Simulation summary

## Gd2TaNbO8 (space group P2)
DFT (PBEsol) results
mass density: 7.986 g cm⁻³
average distance from each atom to its closest neighbor: 1.980 Å
a: 5.148 Å
b lattice parameter: 5.465 Å
cell parameter along the c axis: 5.332 Å
conventional-cell β: 96.73 °

## Ga2Pt2SnY2 (space group P1)
DFT (r2SCAN) results
mass density: 9.762 g cm⁻³
average distance from each atom to its closest neighbor: 2.718 Å
a: 5.602 Å
b lattice parameter: 7.083 Å
cell parameter along the c axis: 8.109 Å
mean bond length at the Ga site for 6-fold coordination: 2.757 Å

## Fr2As3 (space group Fmmm)
hybrid DFT (HSE06) results
mass density: 5.199 g cm⁻³
average distance from each atom to its closest neighbor: 2.965 Å
a: 9.974 Å
b lattice parameter: 10.69 Å
cell parameter along the c axis: 16.07 Å
mean bond length at the As site for 2-fold coordination: 2.380 Å

## ordered Ta0.25Nb0.75W2 (space group Cm)
DFT (r2SCAN) results
mass density: 16.19 g cm⁻³
average distance from each atom to its closest neighbor: 2.736 Å
a: 6.409 Å
b lattice parameter: 9.057 Å
cell parameter along the c axis: 7.010 Å
conventional-cell β: 103.2 °